Calculated properties

We ran r²SCAN on A15 AuTi3 and found that its lattice constant a is 5.084 Å, its density is 8.608 g/cm³, its mean distance to the nearest neighbour is 2.617 Å and its mean distance from Au to its 12 nearest neighbours is 2.842 Å. Experimentally, it has a = 5.096 Å (A15, X-ray diffraction).
When fluorine (R-3m, #166) (4 GPa) is calculated with vdW-DF-cx, the volume is 11.9 Å³ per atom.
We ran r²SCAN on NbYb6O12 (R-3, #148) (remark: doubtful: two programs disagree under PBEsol) and found that its lattice constant c is 9.180 Å and its mean distance from the Yb site to its 7 nearest neighbours is 2.289 Å.
We ran HSE on YNi2Ga (R-3m) and found that its computed band gap is 0.00 eV.
We ran r²SCAN on Ti2Nb2GeSi (P4mm, #99) and found that its lattice constant a is 3.626 Å, its lattice constant c is 7.312 Å, its density is 6.602 g/cm³ and its mean distance to the nearest neighbour is 2.624 Å.
When bcc sulfur hexafluoride (2 GPa) is calculated with MACE-MPA-0+D3(BJ) (machine-learned potential) (remark: without LO-TO splitting), the highest zone-center phonon frequency is 810 cm⁻¹.
When Sn2Ru (I4/mcm, #140) is calculated with PBEsol+DMFT, the largest lasting moment of a d shell in the paramagnet is 0.114 μB, the largest instantaneous moment of a d shell is 1.457 μB and the mass enhancement of the quasiparticles is 1.138.
We ran r2SCAN+rVV10 on AlPd (P213, #198) and found that its volume is 14.3 Å³ per atom.
We ran PET-OMat-S (machine-learned potential) on La4Pt2CuAg5 (Fmm2) (remark: doubtful: the cell and its end members may not have kept one structure) and found that its energy of mixing from La2PtCu3 and La2PtAg3 in the Pmm2 structure is 16.88 meV/atom.
We ran r²SCAN on Bi4CdSb4Se (R3m, #160) (remark: without LO-TO splitting) and found that its highest zone-center phonon frequency is 196 cm⁻¹.
We ran r²SCAN on W2HfSi2C5 (P3m1) and found that its formation energy is 0.18 eV per atom.
When RuIr (P-6m2) is calculated with OFR2, the density of states within about 0.2 eV of the Fermi level is 0.894 states/eV per atom, the mean Fermi velocity is 5.488 10⁵ m/s, the Drude plasma energy (mean over directions) is 8.112 eV, the Drude plasma energy (in the basal plane) is 8.170 eV, the Drude plasma energy (along c) is 7.995 eV and the resistivity times mean free path, ρλ (mean over directions) is 4.970 10⁻¹⁶ Ω m².